First-principles data

## Cu6SnWSe8 in #216
HSE06 hybrid DFT results
calculated VBM–CBM gap: 1.06 eV

## Rb2MnSnSe4 in #70
r2SCAN+rVV10 results
calculated VBM–CBM gap: 1.82 eV

## C18H14ClP in #2
HSE06 hybrid DFT results
calculated VBM–CBM gap: 4.17 eV

## Y2RuIr in Fm-3m
r2SCAN meta-GGA results
calculated VBM–CBM gap: 0.00 eV

## K2SrZn2H8 in #166
HSE06 hybrid DFT results
calculated VBM–CBM gap: 4.95 eV

## NaAg2TaS4 in I-42m
HSE06 hybrid DFT results
calculated VBM–CBM gap: 2.12 eV

## CsCeThTe6 in Amm2
r2SCAN+rVV10 results
calculated VBM–CBM gap: 0.00 eV

## K11Cd2Sb5 in P-1
HSE06 hybrid DFT results
calculated VBM–CBM gap: 1.21 eV